{"compound": "H/Si(110) at a coverage of one H on every top-layer Si atom", "system": "etch step F2(g) → F (on the site's neighbour Si) + F (on the site's own Si), with the surface's Si-Si parted (the first reaction of F2 near the Si-Si back bond of (*Si)(*SiH)SiF2; once the site has reacted with 1 HF), 1.25 nm² cell", "method": "HSE06-D3(BJ)//r²SCAN+rVV10 with a CCSD(T) cluster correction", "remark": "not checked against measurements", "product energy relative to the separated reactants [eV]": -7.66}